When the gas-phase dissociative electron attachment e⁻ + BMe2(OSiH3) → BMe(OSiH3) + CH3⁻ is calculated with B2GP-PLYP-D3(BJ)//ωB97X-D3(BJ) (remark: not checked against measurements), the minimum energy thermochemically required for the reaction at 0 K is 4.30 eV.

We ran PBEsol ΔSCF on HSE06 geometries on an O atom (bonded to 2 Si at 1.57 to 1.74 Å with an angle of 152°; 3.2 Å from the defect's centre; 2.2 Å into the amorphous SiO2 from the interface) at interstitial H (charge -1; 4.3 Å into the amorphous SiO2 from the interface) in a stack of SiO2 on (001)-oriented Si0.75Ge0.25 strained to match the silicon lattice (remark: atoms' shifts narrowly missed their lab check; one small model of the interface; the alloy is an ordered stand-in) and found that its O 1s XPS peak shift toward higher binding energy from the average position inside the amorphous SiO2 before the defect is introduced is -2.15 eV, its initial-state (IS) core-level shift ΔE_IS of O 1s, with the mean binding energy inside the defect-free amorphous SiO2 taken as zero is -1.69 eV and its final-state relaxation component of the oxygen 1s photoemission shift from the average line inside the amorphous SiO2 before the defect is introduced is -0.46 eV.

When a ruthenium atom occupying a zirconium lattice site (Ru_Zr) in monoclinic ZrO2 (total magnetic moment 2 μB for q = 0 and 1 μB for q = -1) is calculated with DD-r²SCAN (remark: the host also self-traps holes; from an extrapolated curve; such barriers missed their lab check, and real ones can be far lower), the classical barrier for hole capture at charge state -1 (configuration-coordinate diagram) is 1.59 eV.

When BaCdGe (P63/mmc) (r2SCAN structure) is calculated with LAK + Boltzmann transport with a constant mean free path (remark: not checked against measurements; its Fermi surface is small, so slight doping could change this greatly), the orbital MR (B ⊥ I, Bλ = 100 T nm, three-axis average) is 3.2 %, the orbital MR (B ⊥ I, Bλ = 1000 T nm, three-axis average) is 190 %, the orbital Δρ_∥/ρ_0 averaged over three axes at Bℓ = 100 T·nm is 0.14 % and the orbital Δρ_∥/ρ_0 averaged over three axes at Bℓ = 1000 T·nm is 2.4 %.

We ran r²SCAN-D4/SMD//B3LYP-D4 on the aqueous cleavage of the Si-N bond of Si(NH2)2(OH)-NHSiH3 (a cluster model of silicon nitride) by NH2OH (by its O) (3 further explicit waters, etchant at 1 mol/L, associative path) (remark: this method missed its lab check; in ωB97M-V/SMD it lies below a neighboring minimum, so is no barrier from that side) and found that its ΔG(separated reactants → TS2) at 25 °C (H transfer) is 2.2 kJ/mol.

When In_Bi in free-standing monolayer BiOCl is calculated with rev-vdW-DF2, the stable defect charge q (E_F = midgap) is 0.00 e.

When zinc blende GaN with Ca on 8.33% of the cation sites and Ge on 8.33% of the cation sites (stress-free, one quasi-random Ga40Ca4Ge4N48 cell) is calculated with r²SCAN+rVV10 (remark: the same calculation in HSE06 missed its lab check), the computed energy band gap (counting any defect levels) is 1.6 eV.

We ran r²SCAN on a Ga atom (bonded to 4 O; 3.93 Å from the defect) at an O vacancy (charge 0; the missing O was bonded to 1 In, 1 Ga and 1 Zn; nearest metals Zn at 1.7 Å, In at 2.0 Å, Ga at 2.6 Å, Zn at 3.2 Å and Ga at 3.6 Å) in amorphous oxide with a metal composition of In:Ga:Zn = 1:3:2 (remark: such values missed their lab check; a learned potential made the glass) and found that its C_Q(⁷¹Ga) is 9.9 MHz and its asymmetry parameter η of the electric field gradient tensor is 0.24.

When the reaction HfCl4 → HfCl3* + Cl* at a full inhibitor layer of butylphosphonic acid (bound by BuPO3H2 + OH* → PC4H10O3* + H2O; 5.6 per nm²) on Cu2O(100) with a bridging OH density of 5.6 nm⁻², as a model of the native oxide on Cu (surface cell area 1.43 nm²) is calculated with HSE06-D3(BJ)//r²SCAN+rVV10 (remark: not checked against measurements; a surface atom is drawn up, over an unknown barrier; from a constrained structure, not a true saddle), the transition-state energy relative to the separated reactants is 5.55 eV, the surface reaction barrier starting from the adsorbed state is 5.92 eV and the transition-state energy difference between the inhibited and uninhibited surfaces (inhibited − uninhibited, each at its best site) is 6.83 eV.

We ran r²SCAN on HSE06 geometries on a vacancy–hydrogen defect pair (Vac_Zn–H_i) in ZnO (q = 0, S = 1/2, approximately C1 symmetry) and found that its N↑ − N↓ summed over all H atoms is 0.00 electrons, its N↑ − N↓ summed over all O atoms is 0.90 electrons and its N↑ − N↓ summed over all Zn atoms is 0.10 electrons.

We ran r²SCAN-D4//ωB97X-D3(BJ) on dissociative ionization of gaseous TiF4(CO) by electron impact to give TiF4 + CO⁺ + 2 e⁻ (remark: not checked against measurements) and found that its minimum energy thermochemically required for the reaction at 0 K is 13.97 eV.

We ran rev-vdW-DF2//r²SCAN+rVV10 on the reaction Zr* + 4 F* + 3 Zn(C2H5)2(g) → Zr vacancy + ZrF(C2H5)3(g) + 3 ZnF(C2H5)(g) at a top Zr atom (originally bonded to 6 F) on β-ZrF4 (100) surface (1.54 nm² supercell) (remark: r2SCAN+rVV10 missed its lab check on which materials etch) and found that its overall ΔE per removed atom is 6.22 eV.

When the reaction Hf(acac)4* → Hf vacancy + Hf(acac)4(g) at a top Hf atom (originally bonded to already come out onto the surface, 6.3 Å from its site, and has 6 F) on fluorinated (-111) surface of monoclinic HfO2 with 18.3 F atoms per nm² (with surface reconstruction, 1.31 nm² surface cell) is calculated with HSE06-D3(BJ)//r²SCAN+rVV10 (remark: not checked against measurements; a state may be metastable; crowded by its periodic images; the surface has many rebuilt forms, and lower ones may exist; the surface is metastable, as it has a lower form), the E_des(etch product) is 4.04 eV.

We ran harmonic transition-state theory on rev-vdW-DF2 on splitting off of C from adsorbed CH3C, leaving adsorbed CH3, on Si-terminated tetragonal MoSi2(112) (remark: this method missed its lab check on barriers) and found that its log10 of the rate constant of the forward reaction in s⁻¹ at 200 °C is -11.2, its log10 of the rate constant of the forward reaction in s⁻¹ at 300 °C is -6.9 and its log10 of the rate constant of the forward reaction in s⁻¹ at 400 °C is -3.8.

When an In atom (neighbours O at 2.09, 2.14, 2.16, 2.17, 2.25 and 2.30 Å; nearest metal Zn at 2.91 Å; 4.92 Å from the defect) at an O vacancy (charge +1; the missing O was bonded to 2 In and 1 Ga; nearest metals In at 2.0 Å, In at 2.1 Å, Ga at 2.8 Å, Zn at 3.7 Å and Ga at 3.8 Å) in amorphous In-Ga-Zn oxide (In:Ga:Zn = 2:1:1) is calculated with r²SCAN (remark: not checked against measurements; a learned potential made the glass; this method's Ga and In couplings were 30 to 70% too small in two measured radicals; the isotropic part lacks core polarization; this form is never the stable one in HSE06), the ¹¹⁵In Fermi contact hyperfine coupling is 22.5 MHz, the smallest-magnitude principal value of the ¹¹⁵In hyperfine tensor is 21.4 MHz, the principal value of A(¹¹⁵In) with the second-largest magnitude is 21.7 MHz and the ¹¹⁵In hyperfine coupling tensor principal component (largest in magnitude) is 24.3 MHz.

We ran ωB97X-D3(BJ) on the product complex of the gas-phase reaction Zr(N(CH3)2)4 + SiH(NH2)3 → ZrH(N(CH3)2)3 + Si(NH2)3(N(CH3)2) (singlet; second reactant: a molecular model of a hydride on nitride; surface modeled: silicon nitride) and found that its relative entropy at 298 K and 1 bar (vs. separated reactants) is -238.5 J/(mol K), its d(Zr–Si) of the additional bond between the reactants is 2.86 Å, its Zr–Si Mayer BO (additional inter-reactant bond) is 0.20, its d(Zr–N) of the additional bond between the reactants is 2.48 Å, its Zr–N Mayer BO (additional inter-reactant bond) is 0.33 and its Hirshfeld charge of the first reactant fragment is 0.01 e.